Simulation summary

ordered Hg$_{0.6}$Zn$_{0.4}$S$_{0.2}$Te$_{0.8}$ in Cm by DFT-HSE06 => volume per atom 30.6 Å³/atom
CsScS$_2$ (cesium scandium sulfide) in P6$_3$/mmc, under 3 GPa by DFT-r2SCAN => static ε$_r$ 12.6
O$_4$SiW in I4$_1$md by DFT-r2SCAN => ΔE$_f$ -2.27 eV per atom
YCuSn in P63mc by r2SCAN-L => volume per atom 21.6 Å³/atom
Cd-Co-Al compound CdCo$_3$Al$_2$ in P4/mmm by DFT-r2SCAN => volume per atom 12.3 Å³/atom
FH$_3$Na$_4$ in I4/mmm by SevenNet-0 (machine-learned potential) => C44 16.74 GPa, isotropic Poisson ratio (VRH) 0.204, polycrystalline longitudinal elastic wave velocity v$_l$ 5.089 km/s, speed of sound (shear waves, polycrystal) 3.103 km/s, Debye temperature from elastic constants 426.9 K
AsSiTe$_2$Zr$_2$ in P-4m2, biaxially strained by +0.75% in the (001) plane by r2SCAN+rVV10 => volume per atom 23.4 Å³/atom
AuFRaSe in P4/nmm, biaxially strained by -1.5% in the (110) plane by DFT-PBEsol => calculated bandgap energy 0.19 eV